First-principles data

Formula, System, Method, Si Bader charge [e], Total Bader charge on the ligands [e], Displacement of the Si atom toward the vacuum [Å], Shortest bond length between the Si atom and the surface [Å], "N_b(Si–surface), remaining"
(101) surface of α-cristobalite SiO2 with 4.9 F/nm², "top Si atom (originally bonded to 3 O and 1 F) carrying 1 HCOO (the surface has 1 F fewer), simulation cell with a 1.63 nm² cross-section parallel to the surface", r2SCAN+rVV10, 3.35, -0.83, 0.00, 1.61, 3